DFT results

the aqueous cleavage of the Si-N bond of Si(NH2)2F-NHSiH3 (a cluster model of silicon nitride) by water (helped by H2SO4), 3 further explicit waters, etchant at 1 mol/L, its parts already together, associative path
functional: r2SCAN-D4/SMD//B3LYP-D4
remark: this method missed its lab check
reactant-complex free energy at 25 °C, referenced to the free reactants: -8.5 kJ mol⁻¹
ΔG$_{TS1}$ relative to the sum of the isolated reactants (Si–O bond making, T = 25 °C): -3.0 kJ mol⁻¹

reaction of H$_{3}$O⁺(aq) with the AlN model cluster Al(OH)$_{2}$(H$_{2}$O)-NH$_{2}$ that hydrolyzes the Al–N bond, 3 further explicit waters, etchant at 1 mol/L, hydrolysis
functional: ωB97M-V/C-PCM//B3LYP-D4
remark: this method missed its lab check; includes the metal's uptake of water; the metal may hold too few waters
reactant-complex free energy at 25 °C, referenced to the free reactants: -15.5 kJ mol⁻¹
G$_{rel}$(TS) referenced to separated reactants, Al-N bond cleavage plus H transfer, 25 °C: 22.3 kJ mol⁻¹
G(product complex) − G(separated reactants) at 25 °C: -43.7 kJ mol⁻¹

HF$_{2}$⁻-induced splitting of Si(GeH$_{3}$)$_{3}$-OH (SiGe model cluster) at its Si–O bond under aqueous conditions, 3 further explicit waters, etchant at 1 mol/L, associative path
functional: PBE0-D3(BJ)/SMD//B3LYP-D4
remark: this method missed its lab check
reactant-complex free energy at 25 °C, referenced to the free reactants: 18.5 kJ mol⁻¹
ΔG‡(TS1) relative to separated reactants (Si–F formation + 2 H transfers, 25 °C): 56.8 kJ mol⁻¹
ΔG(separated reactants → intermediate adduct) at 25 °C: 46.5 kJ mol⁻¹
G(product complex) − G(separated reactants) at 25 °C: 18.1 kJ mol⁻¹

H$_{2}$PO$_{4}$⁻-mediated Si–N bond breaking in the Si(NH$_{2}$)(OH)$_{2}$-NHSiH$_{3}$ cluster model of silicon nitride in water, 3 further explicit waters, etchant at 1 mol/L, associative path
functional: ωB97M-V/C-PCM//B3LYP-D4
remark: this method missed its lab check
reactant-complex free energy at 25 °C, referenced to the free reactants: 6.1 kJ mol⁻¹
ΔG$_{TS1}$ relative to the sum of the isolated reactants (Si–O bond making, T = 25 °C): 24.3 kJ mol⁻¹
ΔG of the first intermediate (adduct) vs. separated reactants at 25 °C: -28.7 kJ mol⁻¹
ΔG(separated reactants → TS2) at 25 °C (H transfer): 13.6 kJ mol⁻¹
ΔG of the second intermediate vs. separated reactants (adduct, 25 °C): 6.9 kJ mol⁻¹
ΔG‡ for Si-N bond cleavage via TS3 measured from the separated reactants at 25 °C: 17.5 kJ mol⁻¹